Simulation summary

At the PBEsol on rescaled r2SCAN geometries level, the B-C pair (interstitial B and interstitial C) in molybdenum (Im-3m, no. 229) (108-site supercell, B–C distance 2.87 Å, 2 shared host neighbors, B coordinated by 6 Mo and C by 6 Mo) (remark: not checked against measurements; the interaction reaches far, so further shells and periodic images may matter) shows a binding energy of the complex (positive if association is favoured) of 0.417 eV. According to r2SCAN, the F-O pair (F off-centre on a vacant Ru site and interstitial O) in ruthenium (P6_3/mmc, no. 194) (96-site supercell, F–O distance 3.36 Å, no shared host neighbors, F coordinated by 3 Ru and O by 4 Ru) (remark: not checked against measurements; may include binding to the vacancy beside F; the interaction reaches far, so further shells and periodic images may matter) has a binding energy of the complex (positive if association is favoured) of 0.428 eV.